Simulation summary

When a neutral vacancy on the platinum sublattice in Pt4YCa3 in I4/mmm (simulation box of 32 atoms) is calculated with vdW-DF3-opt1 (remark: doubtful), the density of states within about 0.4 eV of the Fermi level is 0.344 states/eV per atom.
We ran DFT-r2SCAN on a neutral vacancy on the arsenic sublattice (5-fold site) in Cu4Ca2GeAs3 in P-4m2 (simulation box of 30 atoms) and found that its density of states within about 0.4 eV of the Fermi level is 0.294 states/eV per atom.